Simulation summary

We ran r2SCAN on an interstitial oxygen atom in Ta (space group Im-3m, no. 229) (P_O2 = 1 bar, solid solution only, compounds not considered) (remark: this method missed its lab check on heats of solution; beyond the dilute limit, so only a formal value) and found that its log₁₀ c_eq (dissolved O atoms per host atom, T = 100 °C) is 51.8, its log₁₀ c_eq (dissolved O atoms per host atom, T = 400 °C) is 26.9 and its log₁₀ c_eq (dissolved O atoms per host atom, T = 800 °C) is 15.4.

We ran PBEsol on rescaled r²SCAN geometries on the O–vacancy complex in Hf (space group P6_3/mmc, no. 194) (vacancies in thermal equilibrium, H2O and H2 partial pressures of 1 bar each, neglecting compound formation) (remark: not checked against measurements; a site further from the vacancy may bind it more; beyond the dilute limit, so only a formal value) and found that its log₁₀ c_eq (dissolved O atoms per host atom, T = 100 °C) is 11.3, its log₁₀ c_eq (dissolved O atoms per host atom, T = 400 °C) is 5.7 and its log₁₀ c_eq (dissolved O atoms per host atom, T = 800 °C) is 3.3.

When an interstitial oxygen atom in Ni2Al3 (space group P-3m1, no. 164) (p(H2O) = p(H2) = 1 bar, assuming no compound formation) is calculated with RPBE on rescaled r²SCAN geometries (remark: not checked against measurements), the log₁₀ c_eq (dissolved O atoms per host atom, T = 100 °C) is -3.3, the log₁₀ c_eq (dissolved O atoms per host atom, T = 400 °C) is -2.5 and the log₁₀ c_eq (dissolved O atoms per host atom, T = 800 °C) is -2.0.

We ran r²SCAN+rVV10 on rescaled r²SCAN geometries on an interstitial oxygen atom in Ag (space group Fm-3m, no. 225) (p(H2O) = p(H2) = 1 bar, assuming no compound formation) (remark: the same calculation in r2SCAN missed its lab check on heats of solution) and found that its log₁₀ c_eq (dissolved O atoms per host atom, T = 100 °C) is -32.8, its log₁₀ c_eq (dissolved O atoms per host atom, T = 400 °C) is -19.0 and its log₁₀ c_eq (dissolved O atoms per host atom, T = 800 °C) is -12.4.

We ran r2SCAN on an interstitial oxygen atom in RuSi (space group Pm-3m, no. 221) (p(H2O) = p(H2) = 1 bar, assuming no compound formation) (remark: not checked against measurements) and found that its log₁₀ c_eq (dissolved O atoms per host atom, T = 100 °C) is -55.1, its log₁₀ c_eq (dissolved O atoms per host atom, T = 400 °C) is -31.1 and its log₁₀ c_eq (dissolved O atoms per host atom, T = 800 °C) is -19.8.

We ran RPBE on rescaled r²SCAN geometries on an interstitial oxygen atom in Pd (space group Fm-3m, no. 225) (P_O2 = 1 bar, solid solution only, compounds not considered) (remark: the same calculation in r2SCAN missed its lab check on heats of solution; run without spin, though r2SCAN would give the crystal moments) and found that its log₁₀ c_eq (dissolved O atoms per host atom, T = 100 °C) is -17.7, its log₁₀ c_eq (dissolved O atoms per host atom, T = 400 °C) is -11.8 and its log₁₀ c_eq (dissolved O atoms per host atom, T = 800 °C) is -9.0.

We ran r²SCAN+rVV10 on rescaled r²SCAN geometries on an interstitial oxygen atom in W (space group Pm-3n, no. 223) (p(H2O) = p(H2) = 1 bar, assuming no compound formation) (remark: the same calculation in r2SCAN missed its lab check on heats of solution) and found that its log₁₀ c_eq (dissolved O atoms per host atom, T = 100 °C) is -27.2, its log₁₀ c_eq (dissolved O atoms per host atom, T = 400 °C) is -16.2 and its log₁₀ c_eq (dissolved O atoms per host atom, T = 800 °C) is -10.9.

We ran RPBE on rescaled r²SCAN geometries on the O–vacancy complex in Au (space group Fm-3m, no. 225) (equilibrium vacancies, 1 bar O2, compound formation excluded) (remark: not checked against measurements) and found that its log₁₀ c_eq (dissolved O atoms per host atom, T = 100 °C) is -22.6, its log₁₀ c_eq (dissolved O atoms per host atom, T = 400 °C) is -14.0 and its log₁₀ c_eq (dissolved O atoms per host atom, T = 800 °C) is -9.9.